Simulation summary

According to DFT-r2SCAN, C<sub>3</sub>CaO<sub>6</sub>Ti<sub>6</sub> (P-31m, trigonal) has an incompressibility of 142 GPa. At the r2SCAN+rVV10 level, Cu<sub>2</sub>NS<sub>4</sub> (C2/m, monoclinic) shows an energy of exfoliation of 7.9 meV/Å^2. According to r2SCAN+rVV10, Hf<sub>2</sub>Mg<sub>2</sub>NaZr (P-6m2, hexagonal) has an atomic volume of 24 Å³ per atom. According to DFT-r2SCAN, AsPd<sub>3</sub>S<sub>5</sub> (P2<sub>1</sub>2<sub>1</sub>2<sub>1</sub>, orthorhombic) has an atomic volume of 18 Å³ per atom. According to r2SCAN+rVV10, Sc3ZrN4 (Cmmm) has an incompressibility of 230 GPa. According to r2SCAN+rVV10, vacancy-ordered double perovskite caesium hafnium iodide has a computed minimum direct energy gap of 2.43 eV. According to r2SCAN+rVV10, Mn<sub>3</sub>O<sub>10</sub>Re<sub>2</sub> (R-3m, rhombohedral) has a total magnetic moment per atom of 0.0 μB per atom. According to DFT-HSE06, La6O8(O2) (C2/m) has a computed band-gap energy of 5.3 eV.